First-principles data

When a Cd atom (bonded to 2 C) of gaseous dimethylcadmium (CdMe2) (isolated, in vacuum) is calculated with r2SCAN ΔSCF on r2SCAN+rVV10 geometries (remark: its lab check passed, but lacked some of these elements; its calibration, in a metal, may not carry over), the Cd 3d5/2 XPS binding energy on the vacuum scale with single-line experimental calibration is 411.73 eV.